Calculated properties

With r2SCAN-D4/SMD//B3LYP-D4, we obtain for the aqueous cleavage of the Si-H bond of SiH(GeH3)F-H (a cluster model of SiGe) by HF2⁻ (3 further explicit waters, etchant at 1 mol/L, associative path) (remark: this method missed its lab check; the change with temperature is unreliable) a log10 of the Eyring rate per bond in s⁻¹ (80 °C, 1 mol/L of etchant) of 5.2.
With scalar-relativistic r2SCAN, we obtain for an isolated pair of neutral Ar and Xe atoms (lowest electronic state found, the interaction energy over the bare nuclei's repulsion) (remark: this method missed its lab check on noble gases' repulsion below 80 eV) a screening function (0.25 Å apart) of 0.179, a screening function (0.3 Å apart) of 0.141, a screening function (0.35 Å apart) of 0.111, a screening function (0.4 Å apart) of 0.0895, a screening function (0.45 Å apart) of 0.0735 and a screening function (0.5 Å apart) of 0.0614.
Calculations on the reaction 2 RuCl4(g) + 7 SiH4(g) → Ru2Si3(s) + 4 SiCl2(g) + 14 H2(g) with ωB97M-V with measured sublimation enthalpies and rev-vdW-DF2's formation energy of the solid (remark: this method missed its lab check) yield a reaction enthalpy at 298 K of -10.05 eV.
Calculations on zinc blende GaN co-doped with 16.7% Ca and 8.33% Ta on the cation sites (stress-free, one quasi-random Ga36Ca8Ta4N48 cell) with PBEsol (remark: the same calculation in HSE06 missed its lab check) yield a calculated band gap (counting any defect levels) of 0.68 eV.
Calculations on the reaction Si-H* + SiMe3(OMe) → Si-SiMe3* + MeOH (ligand exchange on a hydrogen-ended surface) on Si(100)-(2×1), with one H on each dimer atom (1.18 nm² cell) with r2SCAN+rVV10 yield a zero-point correction to the activation barrier (from the adsorbed state) of 0.04 eV, a zero-point correction to the transition-state energy (relative to the separated reactants) of 0.04 eV, a zero-point correction to the adsorption energy before reaction of 0.00 eV and a zero-point correction to the reaction energy (from the separated reactants to the separated products) of 0.08 eV.
With PBEsol on HSE06+D3(BJ) geometries, we obtain for an O dangling bond (backed by one Hf) (charge +1; 2.4 Å into the amorphous HfO2 from the interface; nearest its centre are O at 0.0 Å, O at 1.4 Å and Hf at 2.0 Å) in a stack of amorphous HfO2 film on a monolayer of MoS2 (remark: atoms' shifts narrowly missed their lab check; one small model of the interface; atoms move off their sites) an initial-state Hf 4f binding-energy shift caused by the defect (one atom 3.0 Å from the defect's centre) of 0.08 eV, an initial-state O 1s binding-energy shift caused by the defect (one atom 3.1 Å from the defect's centre) of 0.34 eV, an initial-state Hf 4f binding-energy shift caused by the defect (one atom 3.2 Å from the defect's centre) of 0.25 eV, an initial-state Hf 4f binding-energy shift caused by the defect (one atom 3.3 Å from the defect's centre, the lower in value of 2 sorts there) of 0.04 eV, an initial-state Hf 4f binding-energy shift caused by the defect (one atom 3.3 Å from the defect's centre, the higher in value of 2 sorts there) of 0.40 eV and an initial-state O 1s binding-energy shift caused by the defect (one atom 3.4 Å from the defect's centre, the lower in value of 2 sorts there) of 0.11 eV.
Calculations on D022-TiGa3 with PBEsol (remark: not checked against measurements) yield a product ρλ of resistivity and mean free path (constant mean free path, along a) of 13.8 ×10⁻¹⁶ Ω m², a product ρλ of resistivity and mean free path (constant mean free path, along c) of 15.2 ×10⁻¹⁶ Ω m² and a product ρλ of resistivity and mean free path (constant mean free path, averaged over directions) of 14.3 ×10⁻¹⁶ Ω m².
With r²SCAN, we obtain for Al-substituted Si site in an a-SiO2 stack with TaN(001) electrodes on both sides and 4.0 more O per square nanometre (2.4 Å from the electrode's outer plane at interface 1, at a site bonded to 4 O, 8.0×10¹³ per cm²) (remark: one site in one model; the defect moves or rebonds away from this site; includes another atom's leaving its site) a number of Bader electrons that the electrode gains from the defect of -0.26, a length of the Al atom's shortest bond, to O of 1.7 Å and a Bader charge of the Al atom of 2.61 e.
With ωB97M-V without VV10//ωB97X-D3(BJ), we obtain for gaseous VOCl2 (name: dichlorooxovanadium) (remark: not checked against measurements) a mean static electronic polarizability of 9.38 Å³.
Calculations on thermal ALD of rhodium on Rh(111) with [RhCl(CO)2]2 as the precursor, followed by O2 and then NH3 (doses: 10 Pa for 2 s then 100 Pa for 10 s then 100 Pa for 10 s, with 5 s purges) with a mean-field microkinetic model on r2SCAN+rVV10//rev-vdW-DF2 (worse than guessing on published processes) (remark: this model missed its lab check; depends on steps whose barriers are unknown; the model has no sink for the precursor's carbon, so any that stays limits growth; the slab's lower magnetic state isn't used; near this end, the cycles swing, perhaps falsely, and their mean is taken; near this end, growth may be false, as it's under a layer whose volatility is assumed) yield a lowest temperature of the ALD window (scanned from 50 to 400 °C) of 250 °C.
Calculations on a free-standing rutile (P42/mnm) SnO2(101) slab with 6 cation layers (with 1 HF taken up on each face per 27 Å² cell) with r2SCAN on r2SCAN+rVV10 geometries (remark: not checked against measurements) yield a surface energy (mean of both faces, relative to the crystal and free HF at 0 K) of 0.45 J/m², an energy relative to the bulk rutile (P42/mnm) phase and free HF at 0 K of 125.8 meV per cation and an energy change from the bare film (per HF taken up, negative if favorable) of -2.169 eV.
With r2SCAN ΔSCF on r2SCAN+rVV10 geometries, we obtain for an F atom (bonded to C; one of 2 alike) of intact adsorbed CHF3 on pristine C54 TiSi2(001) (coverage 0.64 per nm²) (remark: its lab check passed, but had no case like this; the thin slab distorts; the surface is metastable, as it has a lower form) a core-level F 1s binding energy (from the Fermi level, calibrated to one measured line) of 689.58 eV.
With rev-vdW-DF2//r2SCAN+rVV10, we obtain for AlMe2Cl on clean MgO(100) (coverage 0.71 per nm², intact) (remark: not checked against measurements; counts from the monomer, though the vapour can be largely dimers) an adsorption energy (negative if bound) of -1.94 eV.
With HSE06, we obtain for a nitrogen dopant on an oxygen site (N_{O}) in tetragonal GeO2 (charge +2, spin 1/2, about C1 symmetry, nucleus: Ge with 5 O at 1.76 to 2.18 Å and 1 N at 1.86 Å, 1.86 Å from the atom with the most spin) (remark: this charge is never the stable one) a net spin on the atom (in its Voronoi cell) of -0.007 electrons, a net s spin on the atom (in its PAW sphere) of -0.005 electrons, a net p spin on the atom (in its PAW sphere) of -0.007 electrons and a net d spin on the atom (in its PAW sphere) of 0.001 electrons.
With CCSD(T)//PBE0-D3(BJ), we obtain for the gas-phase reaction CH3 → CH2 + H a reaction enthalpy at 298 K of 460.4 kJ/mol.
With LAK on r2SCAN geometries, we obtain for an O atom (neighbours In at 2.13 Å (which has 5 O), In at 2.16 Å (5 O), Ga at 2.20 Å (5 O), In at 2.33 Å (5 O); 2.44 Å from the defect) at an O vacancy (charge +2; the missing O was bonded to 4 In; nearest metals In at 2.1 Å, In at 2.5 Å, In at 2.6 Å, In at 2.7 Å and Zn at 3.6 Å) in amorphous In-Ga-Zn oxide (In:Ga:Zn = 2:1:1) (remark: such values missed their lab check; a learned potential made the glass) a quadrupole coupling C_Q of ¹⁷O of 3.53 MHz and a field-gradient asymmetry η of 0.66.
Calculations on RuO4 adsorbed on a full inhibitor layer of trichloro(propyl)silane (bound by Si(nPr)Cl3 → SiC3H7Cl2* + Cl*; 2.0 per nm²), less one molecule per cell, on bare Cu(111) surface (1.48 nm² cell) with optB88-vdW//r2SCAN+rVV10 (remark: not checked against measurements) yield a molecular adsorption energy (negative if bound) of -2.74 eV.
Calculations on an N atom (in C2H6N; bonded to 2 C, and to 2 Mo of the surface) of reacted Ta(NMe2)5 (split into C8H24N4Ta (on Mo) and C2H6N (on Mo)) on pristine Mo(110) (coverage 0.89 per nm²) with PBEsol ΔSCF on r2SCAN+rVV10 geometries (remark: not checked against measurements; other products may be lower) yield a core-level N 1s binding-energy shift (relative to N bonded to 2 C and Ta in gaseous Ta(NMe2)5, the mean over its unlike such atoms, after adding the adsorbate-free surface's work function) of 0.40 eV.
With r²SCAN, we obtain for a Ga atom (bonded to 4 O; 3.32 Å from the defect) at interstitial H (charge -1; as H on metal; nearest metals Ga at 1.6 Å, Ga at 3.3 Å, Zn at 3.5 Å, Zn at 3.5 Å and Ga at 3.6 Å) in low-density a-InGaZnO4 model with ρ = 4.75 g·cm⁻³ (remark: such values missed their lab check; a learned potential made the glass; usually not the lowest form at this charge; includes a lasting rearrangement of the glass) a quadrupole coupling C_Q of ⁷¹Ga of 15.0 MHz and a field-gradient asymmetry η of 0.80.
Calculations on the reaction Ru(acac)3* + H* → Ru(acac)2* + Hacac* on Ru(0001) (Hacac: acetylacetone (enol), acac: acetylacetonate) with rev-vdW-DF2 (remark: this method puts whole depositions too far uphill; an adsorbed state has a lower form, perhaps behind a barrier) yield a reaction energy (each species adsorbed separately) of -1.33 eV.
With rev-vdW-DF2, we obtain for an adsorbate layer of (CH3)3CN on Mo5Si3(110) with Si termination (1.68 nm² cell) (remark: not checked against measurements; the surface itself rearranges; a forced packing, past saturation) a mean formation energy per adsorbate (4.8 per nm², against CH4(g), NH3(g) and H2(g)) of 2.71 eV.
With ωB97M-V/SMD//B3LYP-D4, we obtain for the intermediate in the aqueous cleavage of the Si-N bond of Si(OSiH3)3-NHSiH3 (a cluster model of silicon oxynitride) by acid hydrolysis with H3O⁺ (3 further explicit waters, etchant at 1 mol/L, associative path; at this point: adduct) a Si-N Wiberg bond order (bond to the leaving group) of 0.43, an intrinsic atomic orbital charge on the central Si of 1.87 e and an intrinsic atomic orbital charge on the leaving N of -0.93 e.
Calculations on the loss of S⁻ from MoS2 on gas-phase electron attachment to leave neutral MoS with B2GP-PLYP-D3(BJ)//ωB97X-D3(BJ) (remark: not checked against measurements; spin-contaminated) yield a thermochemical threshold energy at 0 K of 3.00 eV.
Calculations on the reaction Si-CH3 + HBr → Si-Br + CH4 of one molecule with one Si-CH3 bond in Si36N22C28H54 model of a-SiCN:H at 39 at% H (at one 1.86 Å bond picked as typical, with the attacked Si bonded to 2 N and 2 C, and the leaving C to 3 H and 1 Si at angles of 110°, 110° and 113° to the bond) with r2SCAN+rVV10 (remark: barely checked against measurements; the glass is a bond-switching model; probably about 0.2 eV too low, to judge by coupled cluster on molecules; the highest of 2 saddles) yield a transition-state energy (relative to the free gas and the empty glass) of 0.96 eV and an activation barrier (from the molecule's lowest state beside the bond) of 1.11 eV.
With r²SCAN, we obtain for layered hexagonal (held flat) AlN with Zr on 6.25% of the cation sites and compensating vacancies on 2.08% of the cation sites (stress-free, one quasi-random Al44Zr3N48 cell) (remark: not checked against measurements) a lattice constant a of 3.328 Å and a lattice constant c of 4.187 Å.
With r²SCAN, we obtain for polar orthorhombic (Pca21) ZrO2 with Y on 6.25% of the cation sites and F on 3.12% of the anion sites (stress-free, one quasi-random Zr30Y2O62F2 cell, uniform polarization reversal with the polar and spacer layers swapping roles) (remark: not checked against measurements) a switching barrier of 54.6 meV per formula unit, an energy of the reversed state relative to the start, with the dopants left in place of 34.1 meV per formula unit and a spontaneous polarization (half the charge switched along c) of 48.4 μC/cm².
Calculations on the gas-phase reaction InCl2(NEt2) → InHCl2 + EtN=CHMe with transition-state theory on ωB97M-V//PBE0-D3(BJ) (remark: not checked against measurements) yield a log10 of the high-pressure rate constant in s⁻¹ (200 °C) of -3.2, a log10 of the high-pressure rate constant in s⁻¹ (300 °C) of -0.4 and a log10 of the high-pressure rate constant in s⁻¹ (400 °C) of 1.6.
Calculations on the reaction Ni(CH2CHCH2)(Cp)* → Ni(CH2CHCH2)* + (Cp)* on Al/Ni-terminated NiAl(110) precovered with 2.1 CH2CHCH2 per nm² (0.94 nm² cell) with harmonic transition-state theory on RPBE//rev-vdW-DF2 (remark: a lower path may have been missed; DFT didn't follow the whole path; may be too fast, as any rise to the separated fragments isn't counted; the reactant is unbound in this method, so this means little) yield a log10 of the forward rate constant in s⁻¹ (200 °C) of -1.6, a log10 of the forward rate constant in s⁻¹ (300 °C) of 1.1 and a log10 of the forward rate constant in s⁻¹ (400 °C) of 3.0.
Calculations on the formation of Mo(HBr)(NH2)Br* from Mo(NH3)Br2* on the Mo/N-terminated (001) surface of β-Mo2N with optB88-vdW//rev-vdW-DF2 (remark: the same calculation in rev-vdW-DF2 missed its lab check) yield an activation barrier from the adsorbed reactant of 1.85 eV.
Calculations on Ru(acac)3 adsorbed on Al-terminated RuAl(100) precovered with 1.2 acac per nm² (1.61 nm² cell, acac: acetylacetonate) with rev-vdW-DF2 (remark: this method missed its lab check on clean surfaces) yield an adsorption energy (negative if bound) of -3.78 eV and a change in adsorption energy from the clean surface (positive if weaker) of -0.29 eV.
Calculations on the initial uptake of bis(ethylbenzene)molybdenum after the inhibitor ethanol (100 Pa; a layer with a one-molecule gap in each cell wherever it stays) on bare Mo(110) versus amorphous SiO2 with 4.1 OH per nm² (precursor at 10 Pa) with transition-state theory on optB88-vdW//r2SCAN+rVV10 (no better than guessing on published processes) (remark: r2SCAN+rVV10 missed its lab check on sticking probabilities; first steps on ideal surfaces, not a film's selectivity; one patch of a glass that a learned potential made; the limits are for a further step that takes 1 s or no time; the slab has a lower form; this approach missed its lab check on selectivity; uptake on Mo(110) is rough; uptake on SiO2 is rough) yield a lower limit of log10 of the uptake rate on Mo(110) over that on SiO2 (150 °C) of -7.0, a lower limit of log10 of the uptake rate on Mo(110) over that on SiO2 (250 °C) of -4.9, a lower limit of log10 of the uptake rate on Mo(110) over that on SiO2 (350 °C) of -4.1, a upper limit of log10 of the uptake rate on Mo(110) over that on SiO2 (150 °C) of -3.9, a upper limit of log10 of the uptake rate on Mo(110) over that on SiO2 (250 °C) of -0.6 and a upper limit of log10 of the uptake rate on Mo(110) over that on SiO2 (350 °C) of 1.7.
With RPBE-D3//r2SCAN+rVV10, we obtain for CHF3 adsorbed on bare Cu2O(111) (coverage 0.81 per nm², intact) (remark: not checked against measurements; the surface is metastable, as it has a lower form) an adsorption energy (negative if bound) of -0.27 eV.